First-principles data

Compound; Symmetry; Theory; Result
Mn2FePb; P4/mmm; GGA-PBEsol; bulk modulus B_0 103 GPa
Ba5SeS3Te; Cm; HSE06 hybrid DFT; computed direct band gap 2.743 eV